Compound & Case & Method & Remark & Reaction energy (each species adsorbed separately) [eV] \\
\hline
reaction Mo(PhMe)2* → Mo(cyclo[C(CH2)CHCHCHCHCH])(PhMe)* + H* on Mo(110) precovered with 9.1 O per nm² & slab area 1.75 × 10⁻¹⁴ cm² per cell & r2SCAN+rVV10//rev-vdW-DF2 & this method puts whole depositions too far uphill; includes a transfer of charge that depends on the cell, and is probably overstated & -1.78 \\
HI* + O* → OH* + I* on Mo5Si3 (110), Si-terminated surface & - & r2SCAN+rVV10//rev-vdW-DF2 & not checked against measurements & -1.34 \\
dissociation of adsorbed AlH(CH3)2 into adsorbed AlH(CH3) and CH3 on the Al/Sc-terminated Al3Sc(111) surface bearing 2.5 acetylacetonate (acac) per nm² & 2.03 nm² cell, acac: acetylacetonate & optB88-vdW//rev-vdW-DF2 & this method puts whole depositions too far uphill & -0.55 \\
reaction SiC(CH3)(CHC(CH3)(O))(O)* → acac* + Si* on Rh(100) & acac: acetylacetonate & r2SCAN+rVV10//rev-vdW-DF2 & not checked against measurements & -1.48 \\
elementary step H2* → 2 H* on the Al-terminated (110) surface of Al3Ta bearing 6.5 preadsorbed I per nm² & slab area 1.4 × 10⁻¹⁴ cm² per cell & optB88-vdW//rev-vdW-DF2 & not checked against measurements; the surface itself rearranges; the layer rearranges into a lower form than its reference; the layer has a lower arrangement that the search missed & -0.17 \\
SiH4* → SiH3* + H* step on Ni/Si-terminated NiSi(111) carrying 0.6 preadsorbed 1,4-diisopropyl-1,4-diazabutadiene (iPr-dad) ligands per nm² & 1.54 nm² cell, iPr-dad: 1,4-diisopropyl-1,4-diazabutadiene & RPBE//rev-vdW-DF2 & not checked against measurements & -1.17 \\
AlH2(CH3)(ads) → AlH(CH3)(ads) + H(ads) on RuAl(110) with mixed Al/Ru termination & - & r2SCAN+rVV10//rev-vdW-DF2 & this method puts whole depositions too far uphill; a bond is so stretched that an adsorbate may be little more than its pieces; the slab's lower magnetic state isn't used & -0.01 \\
dissociation of adsorbed SiH3CH3 into SiH2CH3* and H* on Si-terminated TaSi2(10-12) bearing 3.9 N(CH3)2 per nm² & slab area 1.53 × 10⁻¹⁴ cm² per cell & rev-vdW-DF2 & not checked against measurements; an adsorbed state may be short-lived; the surface itself rearranges & -0.88 \\